Simulation summary

Formula & System & Functional & Remark & r(P-As), bond formed, in the product geometry [Å] & r(H-As), bond formed, in the product geometry [Å] \\
\hline
clean GaAs(001)-c(4×4)β & reaction PH3(g) → PH2* + H* (dissociative adsorption) at the two atoms of one dimer (bare As and bare As), the dimer is the middle one of its block, 1.28 nm² cell & r²SCAN+rVV10 & other bonds change too & 2.42 & 1.51 \\